Computed values

With HSE, we obtain for HgSnS (Pmn21) a net magnetic moment μ of 0.00 μB/atom.

With HSE, we obtain for BiSbSeBr (R-3m) a theoretical bandgap of 0.32 eV.

With r2SCAN+U, we obtain for elpasolite K2NaCrF6 a D_calc of 3.17 g/cm³ and a signed distance to the hull of all other phases (positive above) of -43 meV/atom.

With r²SCAN, we obtain for the (102) surface plane of Ti2VPd (P4/mmm) a work function of 4.25 eV.

Calculations on Zn(N3)2 (C2) with G₀W₀@r2SCAN (with r2SCAN's spin-orbit coupling added) yield a minimum vertical band gap from one-shot GW with spin-orbit coupling of 7.10 eV and a theoretical E_g,dir − E_g (G0W0+SOC) of 0.02 eV.

Calculations on the (10-17) surface plane of Ca3Nb4O12F2 (R-3m) with r²SCAN yield a γ_surf of 1.03 J m-2.

With HSE, we obtain for InGaTe (Imma) a D_calc of 5.96 g/cm³ and a signed distance to the hull of all other phases (positive above) of 107 meV/atom.

With r²SCAN, we obtain for SrCu2O2 (I41/amd) an incompressibility of 83 GPa.